DFT results

harmonic transition-state theory on RPBE//rev-vdW-DF2 predicts that the surface dissociation step SiHCl* + * → SiCl* + H* on Ni/Si-terminated NiSi(111) (remark: the saddle is mainly another motion than the bond's breaking) has a base-10 logarithm of the forward reaction rate constant in s⁻¹ at 200 °C of 8.7, a base-10 logarithm of the forward reaction rate constant in s⁻¹ at 300 °C of 9.4, a base-10 logarithm of the forward reaction rate constant in s⁻¹ at 400 °C of 9.8 and a base-10 logarithm of the per-site reverse rate constant in s⁻¹ at 300 °C and unit coverages of 2.8.
harmonic transition-state theory on RPBE//rev-vdW-DF2 predicts that the reaction CH2CH* → CH2C* + H* on Ir(211) has a base-10 logarithm of the forward reaction rate constant in s⁻¹ at 200 °C of 6.5, a base-10 logarithm of the forward reaction rate constant in s⁻¹ at 300 °C of 7.6, a base-10 logarithm of the forward reaction rate constant in s⁻¹ at 400 °C of 8.4 and a base-10 logarithm of the per-site reverse rate constant in s⁻¹ at 300 °C and unit coverages of 6.1.
harmonic transition-state theory on optB88-vdW//rev-vdW-DF2 predicts that H2* + Cl* → HCl* + H* on the silicon-terminated (112) surface of tetragonal WSi2 (remark: the same calculation in rev-vdW-DF2 missed its lab check on barriers) has a 200 °C forward rate constant per site at unit coverages, log10(k/s⁻¹) of -3.4, a 300 °C forward rate constant per site at unit coverages, log10(k/s⁻¹) of -1.2, a 400 °C forward rate constant per site at unit coverages, log10(k/s⁻¹) of 0.3 and a base-10 logarithm of the per-site reverse rate constant in s⁻¹ at 300 °C and unit coverages of 8.1.
harmonic transition-state theory on optB88-vdW//rev-vdW-DF2 gives the reaction Mo(C6H6)* → Mo(cyclo[CCHCHCHCHCH])* + H* on Si-terminated tetragonal MoSi2(112) precovered with 9.7 Si per nm² (slab cell with a surface area of 1.24 nm²) (remark: the same calculation in rev-vdW-DF2 missed its lab check on clean surfaces' barriers; the surface itself rearranges; the layer rearranges into a lower form than its reference; the layer has a lower arrangement that the search missed; the barrier may be far too high, as the path may not begin at the reactant's lowest pose; counts from the reactant's rearranged layer; the top may be too high, as its layer is in a higher form than the reactant's; the barrier may be too low, as DFT didn't follow the whole path) a base-10 logarithm of the forward reaction rate constant in s⁻¹ at 200 °C of -11.5, a base-10 logarithm of the forward reaction rate constant in s⁻¹ at 300 °C of -7.0, a base-10 logarithm of the forward reaction rate constant in s⁻¹ at 400 °C of -3.8 and a base-10 logarithm of the per-site reverse rate constant in s⁻¹ at 300 °C and unit coverages of -5.0.
harmonic transition-state theory on optB88-vdW//rev-vdW-DF2 gives the elementary step CH3C* + O* → CH2C* + OH* on Ru(10-11) (remark: the same calculation in rev-vdW-DF2 missed its lab check on barriers) a 200 °C forward rate constant per site at unit coverages, log10(k/s⁻¹) of -2.0, a 300 °C forward rate constant per site at unit coverages, log10(k/s⁻¹) of 0.5, a 400 °C forward rate constant per site at unit coverages, log10(k/s⁻¹) of 2.4 and a base-10 logarithm of the per-site reverse rate constant in s⁻¹ at 300 °C and unit coverages of 6.6.
harmonic transition-state theory on r2SCAN+rVV10//rev-vdW-DF2 predicts that the bond scission of adsorbed N2O that gives N2* and O* on rhodium (111) (remark: the same calculation in rev-vdW-DF2 missed its lab check on barriers; the slab's lower magnetic state isn't used) has a base-10 logarithm of the forward reaction rate constant in s⁻¹ at 200 °C of 11.3, a base-10 logarithm of the forward reaction rate constant in s⁻¹ at 300 °C of 11.8, a base-10 logarithm of the forward reaction rate constant in s⁻¹ at 400 °C of 12.1, a base-10 logarithm of the per-site reverse rate constant in s⁻¹ at 300 °C and unit coverages of -12.6 and a log10 of the fraction of gas-phase collisions with the surface that lead to reaction at 300 °C of 0.0.
harmonic transition-state theory on r2SCAN+rVV10//rev-vdW-DF2 gives the reaction MoH2Cp2* → MoHCp2* + H* on Si-terminated Mo3Si(110) (remark: the same calculation in rev-vdW-DF2 missed its lab check on barriers) a base-10 logarithm of the forward reaction rate constant in s⁻¹ at 200 °C of 10.0, a base-10 logarithm of the forward reaction rate constant in s⁻¹ at 300 °C of 10.7, a base-10 logarithm of the forward reaction rate constant in s⁻¹ at 400 °C of 11.2, a base-10 logarithm of the per-site reverse rate constant in s⁻¹ at 300 °C and unit coverages of 9.4 and a log10 of the fraction of gas-phase collisions with the surface that lead to reaction at 300 °C of 0.0.
harmonic transition-state theory on RPBE//rev-vdW-DF2 predicts that the reaction SiHBr2* → SiBr2* + H* on Si-terminated ZrSi2(021) (axes c < a < b) has a base-10 logarithm of the forward reaction rate constant in s⁻¹ at 200 °C of 9.0, a base-10 logarithm of the forward reaction rate constant in s⁻¹ at 300 °C of 9.7, a base-10 logarithm of the forward reaction rate constant in s⁻¹ at 400 °C of 10.2 and a base-10 logarithm of the per-site reverse rate constant in s⁻¹ at 300 °C and unit coverages of 5.7.
harmonic transition-state theory on RPBE//rev-vdW-DF2 gives CH3C(C)CH2(ads) → CH3C(C)CH(ads) + H(ads) on Al-terminated γ-TiAl(110) a base-10 logarithm of the forward reaction rate constant in s⁻¹ at 200 °C of 4.3, a base-10 logarithm of the forward reaction rate constant in s⁻¹ at 300 °C of 5.8, a base-10 logarithm of the forward reaction rate constant in s⁻¹ at 400 °C of 6.8 and a base-10 logarithm of the per-site reverse rate constant in s⁻¹ at 300 °C and unit coverages of 3.1.
harmonic transition-state theory on optB88-vdW//rev-vdW-DF2 predicts that the reaction Ta((CH3)3CN)(N(CH3)2)2(NH)* → Ta((CH3)3CN)(HN(CH3)2)(N(CH3)2)N* on N-terminated ε-TaN(10-11) (remark: the same calculation in rev-vdW-DF2 missed its lab check on barriers) has a base-10 logarithm of the forward reaction rate constant in s⁻¹ at 200 °C of 2.5, a base-10 logarithm of the forward reaction rate constant in s⁻¹ at 300 °C of 4.4, a base-10 logarithm of the forward reaction rate constant in s⁻¹ at 400 °C of 5.8 and a common logarithm of the rate constant of the back reaction in s⁻¹ at 300 °C of 4.4.
harmonic transition-state theory on RPBE//rev-vdW-DF2 predicts that W(C2H4)* → W* + C2H4* on the W(110) surface has a base-10 logarithm of the forward reaction rate constant in s⁻¹ at 200 °C of 9.2, a base-10 logarithm of the forward reaction rate constant in s⁻¹ at 300 °C of 9.9, a base-10 logarithm of the forward reaction rate constant in s⁻¹ at 400 °C of 10.4 and a base-10 logarithm of the per-site reverse rate constant in s⁻¹ at 300 °C and unit coverages of 8.1.
harmonic transition-state theory on rev-vdW-DF2 predicts that the reaction Mo(EtCp)2* → Mo(EtCp)* + (EtCp)* on Mo(110) (remark: this method missed its lab check on barriers) has a base-10 logarithm of the forward reaction rate constant in s⁻¹ at 200 °C of 7.2, a base-10 logarithm of the forward reaction rate constant in s⁻¹ at 300 °C of 8.2, a base-10 logarithm of the forward reaction rate constant in s⁻¹ at 400 °C of 9.0 and a base-10 logarithm of the per-site reverse rate constant in s⁻¹ at 300 °C and unit coverages of 8.0.
harmonic transition-state theory on rev-vdW-DF2 gives cyclo[C(CH2)CHCHCHCH]* → cyclo[C(CH2)CCHCHCH]* + H* on Pt(111) (remark: this method missed its lab check on barriers) a base-10 logarithm of the forward reaction rate constant in s⁻¹ at 200 °C of -1.2, a base-10 logarithm of the forward reaction rate constant in s⁻¹ at 300 °C of 1.3, a base-10 logarithm of the forward reaction rate constant in s⁻¹ at 400 °C of 3.0, a base-10 logarithm of the per-site reverse rate constant in s⁻¹ at 300 °C and unit coverages of 7.4 and a log10 of the fraction of gas-phase collisions with the surface that lead to reaction at 300 °C of 0.0.
harmonic transition-state theory on optB88-vdW//rev-vdW-DF2 predicts that the reaction Ru(tmm)(CO)3* → Ru(CH2C(CH)CH2)(CO)3* + H* on Al-terminated RuAl(100) precovered with 1.9 tmm per nm² (1.61 nm² cell, tmm: trimethylenemethane) (remark: the same calculation in rev-vdW-DF2 missed its lab check on clean surfaces' barriers; may be too fast, as any rise to the separated fragments isn't counted) has a base-10 logarithm of the forward reaction rate constant in s⁻¹ at 200 °C of 2.1, a base-10 logarithm of the forward reaction rate constant in s⁻¹ at 300 °C of 4.0 and a base-10 logarithm of the forward reaction rate constant in s⁻¹ at 400 °C of 5.3.
harmonic transition-state theory on rev-vdW-DF2 predicts that H transfer from adsorbed cyclo[C(CH2CH3)CH2CH2CH2CH] to the Si-terminated IrSi(011) surface (indexed with b < a < c) to form adsorbed cyclo[C(CH2CH3)CH2CH2CHCH] (remark: this method missed its lab check on barriers) has a base-10 logarithm of the forward reaction rate constant in s⁻¹ at 200 °C of 7.1, a base-10 logarithm of the forward reaction rate constant in s⁻¹ at 300 °C of 8.2, a base-10 logarithm of the forward reaction rate constant in s⁻¹ at 400 °C of 9.0, a base-10 logarithm of the per-site reverse rate constant in s⁻¹ at 300 °C and unit coverages of 5.0 and a log10 of the fraction of gas-phase collisions with the surface that lead to reaction at 300 °C of -0.3.
harmonic transition-state theory on r2SCAN+rVV10//rev-vdW-DF2 predicts that the reaction C2H6* → 2 CH3* on Si-terminated C54-TiSi2(111) (remark: the same calculation in rev-vdW-DF2 missed its lab check on barriers) has a base-10 logarithm of the forward reaction rate constant in s⁻¹ at 200 °C of -13.0, a base-10 logarithm of the forward reaction rate constant in s⁻¹ at 300 °C of -8.6, a base-10 logarithm of the forward reaction rate constant in s⁻¹ at 400 °C of -5.5, a base-10 logarithm of the per-site reverse rate constant in s⁻¹ at 300 °C and unit coverages of -8.0 and a log10 of the fraction of gas-phase collisions with the surface that lead to reaction at 300 °C of -20.7.
harmonic transition-state theory on optB88-vdW//rev-vdW-DF2 predicts that the reaction ScHCl2* + H* → ScCl2* + H2* on the Al/Sc-terminated Al3Sc(111) surface (remark: the same calculation in rev-vdW-DF2 missed its lab check on barriers; the saddle is only one stage's, and another may be higher; DFT didn't follow the whole path) has a 200 °C forward rate constant per site at unit coverages, log10(k/s⁻¹) of 3.8, a 300 °C forward rate constant per site at unit coverages, log10(k/s⁻¹) of 5.5, a 400 °C forward rate constant per site at unit coverages, log10(k/s⁻¹) of 6.7 and a base-10 logarithm of the per-site reverse rate constant in s⁻¹ at 300 °C and unit coverages of 9.5.
harmonic transition-state theory on r2SCAN+rVV10//rev-vdW-DF2 gives the reaction CH3CH2CH3* → CH3CH2CH2* + H* on Si-terminated HfSi(210) (axes b < c < a) (remark: the same calculation in rev-vdW-DF2 missed its lab check on barriers) a base-10 logarithm of the forward reaction rate constant in s⁻¹ at 200 °C of 1.6, a base-10 logarithm of the forward reaction rate constant in s⁻¹ at 300 °C of 3.4, a base-10 logarithm of the forward reaction rate constant in s⁻¹ at 400 °C of 4.7, a base-10 logarithm of the per-site reverse rate constant in s⁻¹ at 300 °C and unit coverages of 8.8 and a log10 of the fraction of gas-phase collisions with the surface that lead to reaction at 300 °C of -7.6.
harmonic transition-state theory on RPBE//rev-vdW-DF2 predicts that the dissociation of adsorbed Cu(CH3C(O)CHC(CH2)O)(P(CH3)3) into Cu(P(CH3)3)* and CH3C(O)CHC(CH2)O* on Cu(111) has a base-10 logarithm of the forward reaction rate constant in s⁻¹ at 200 °C of 7.6, a base-10 logarithm of the forward reaction rate constant in s⁻¹ at 300 °C of 8.4, a base-10 logarithm of the forward reaction rate constant in s⁻¹ at 400 °C of 8.9 and a base-10 logarithm of the per-site reverse rate constant in s⁻¹ at 300 °C and unit coverages of 11.2.
harmonic transition-state theory on r2SCAN+rVV10//rev-vdW-DF2 predicts that the surface dissociation step CH3N(CH)CH3* + * → CH3N(C)CH3* + H* on Al/Co-terminated CoAl(110) (remark: the same calculation in rev-vdW-DF2 missed its lab check on barriers; the saddle is mainly another motion than the bond's breaking; the slab's lower magnetic state isn't used) has a base-10 logarithm of the forward reaction rate constant in s⁻¹ at 200 °C of 12.7, a base-10 logarithm of the forward reaction rate constant in s⁻¹ at 300 °C of 12.8, a base-10 logarithm of the forward reaction rate constant in s⁻¹ at 400 °C of 12.8 and a base-10 logarithm of the per-site reverse rate constant in s⁻¹ at 300 °C and unit coverages of -1.6.
harmonic transition-state theory on rev-vdW-DF2 predicts that the reaction SiH2F2* → SiH2F* + F* on Si-terminated TaSi2(10-12) (remark: this method missed its lab check on barriers) has a base-10 logarithm of the forward reaction rate constant in s⁻¹ at 200 °C of 6.8, a base-10 logarithm of the forward reaction rate constant in s⁻¹ at 300 °C of 7.8, a base-10 logarithm of the forward reaction rate constant in s⁻¹ at 400 °C of 8.6, a base-10 logarithm of the per-site reverse rate constant in s⁻¹ at 300 °C and unit coverages of 8.3 and a log10 of the fraction of gas-phase collisions with the surface that lead to reaction at 300 °C of -2.4.
harmonic transition-state theory on rev-vdW-DF2 predicts that the reaction SiCl2CH2CHCH2* → SiClCH2CHCH2* + Cl* on Si-terminated PtSi(011) (axes b < a < c) (remark: this method missed its lab check on barriers) has a base-10 logarithm of the forward reaction rate constant in s⁻¹ at 200 °C of 11.7, a base-10 logarithm of the forward reaction rate constant in s⁻¹ at 300 °C of 11.9, a base-10 logarithm of the forward reaction rate constant in s⁻¹ at 400 °C of 12.1 and a base-10 logarithm of the per-site reverse rate constant in s⁻¹ at 300 °C and unit coverages of 7.5.
harmonic transition-state theory on RPBE//rev-vdW-DF2 predicts that the reaction Al(CH3)* → Al* + CH3* on Al-terminated Al3Ta(110) has a base-10 logarithm of the forward reaction rate constant in s⁻¹ at 200 °C of 5.3, a base-10 logarithm of the forward reaction rate constant in s⁻¹ at 300 °C of 6.4, a base-10 logarithm of the forward reaction rate constant in s⁻¹ at 400 °C of 7.2 and a base-10 logarithm of the per-site reverse rate constant in s⁻¹ at 300 °C and unit coverages of 6.1.
harmonic transition-state theory on optB88-vdW//rev-vdW-DF2 gives SiH3F* ⟶ SiH2F* + H* at the Si-terminated (011) facet of RhSi (MnP structure type, lattice constants b < a < c) (remark: the same calculation in rev-vdW-DF2 missed its lab check on barriers; no saddle was found on the path) a base-10 logarithm of the forward reaction rate constant in s⁻¹ at 200 °C of 11.9, a base-10 logarithm of the forward reaction rate constant in s⁻¹ at 300 °C of 12.4, a base-10 logarithm of the forward reaction rate constant in s⁻¹ at 400 °C of 12.8, a base-10 logarithm of the per-site reverse rate constant in s⁻¹ at 300 °C and unit coverages of 4.8 and a log10 of the fraction of gas-phase collisions with the surface that lead to reaction at 300 °C of -0.1.
harmonic transition-state theory on rev-vdW-DF2 predicts that TiNF* → TiN* + F* on the N/Ti-terminated TiN(100) surface (remark: this method missed its lab check on barriers) has a base-10 logarithm of the forward reaction rate constant in s⁻¹ at 200 °C of -5.7, a base-10 logarithm of the forward reaction rate constant in s⁻¹ at 300 °C of -2.5, a base-10 logarithm of the forward reaction rate constant in s⁻¹ at 400 °C of -0.3 and a base-10 logarithm of the per-site reverse rate constant in s⁻¹ at 300 °C and unit coverages of 6.0.
harmonic transition-state theory on rev-vdW-DF2 gives the reaction SiI3* → SiI2* + I* on Sc/Si-terminated ScSi(010) (axes c < a < b) (remark: this method missed its lab check on barriers; the program warned about an electronic state; the saddle is mainly another motion than the bond's breaking; a reactant or product has no intact minimum; further bonds break past the saddle) a base-10 logarithm of the forward reaction rate constant in s⁻¹ at 200 °C of 9.7, a base-10 logarithm of the forward reaction rate constant in s⁻¹ at 300 °C of 10.2 and a base-10 logarithm of the forward reaction rate constant in s⁻¹ at 400 °C of 10.5.
harmonic transition-state theory on r2SCAN+rVV10//rev-vdW-DF2 predicts that the reaction tmm* → CH2C(CH)CH2* + H* on Ru/Si-terminated CsCl-type RuSi(110) (tmm: trimethylenemethane) (remark: the same calculation in rev-vdW-DF2 missed its lab check on barriers) has a base-10 logarithm of the forward reaction rate constant in s⁻¹ at 200 °C of 2.8, a base-10 logarithm of the forward reaction rate constant in s⁻¹ at 300 °C of 4.5, a base-10 logarithm of the forward reaction rate constant in s⁻¹ at 400 °C of 5.8 and a base-10 logarithm of the per-site reverse rate constant in s⁻¹ at 300 °C and unit coverages of 8.6.
harmonic transition-state theory on RPBE//rev-vdW-DF2 predicts that the surface reaction cyclo[CH(O)CHCHCHCH](a) → CHCHCHCHCHO(a) on the Co(0001) facet has a base-10 logarithm of the forward reaction rate constant in s⁻¹ at 200 °C of 7.7, a base-10 logarithm of the forward reaction rate constant in s⁻¹ at 300 °C of 8.6, a base-10 logarithm of the forward reaction rate constant in s⁻¹ at 400 °C of 9.3 and a common logarithm of the rate constant of the back reaction in s⁻¹ at 300 °C of 6.3.
harmonic transition-state theory on optB88-vdW//rev-vdW-DF2 predicts that the reaction SiH3CH3* → CH3* + SiH3* on Si-terminated NiSi2(111) (remark: the same calculation in rev-vdW-DF2 missed its lab check on barriers) has a base-10 logarithm of the forward reaction rate constant in s⁻¹ at 200 °C of -5.9, a base-10 logarithm of the forward reaction rate constant in s⁻¹ at 300 °C of -2.8, a base-10 logarithm of the forward reaction rate constant in s⁻¹ at 400 °C of -0.7, a base-10 logarithm of the per-site reverse rate constant in s⁻¹ at 300 °C and unit coverages of -9.4 and a log10 of the fraction of gas-phase collisions with the surface that lead to reaction at 300 °C of -14.9.